Calculated properties

## Ni5Ag2Sb (space group I4/mmm, tetragonal)
DFT (PBEsol) results
lowest q = 0 optical phonon frequency ν_opt (minus sign if imaginary): 102.9 1/cm

## CoRhAl (space group P3m1, trigonal)
r2SCAN meta-GGA results
remark: doubtful; without LO-TO splitting
highest optical phonon frequency at Γ: 373 1/cm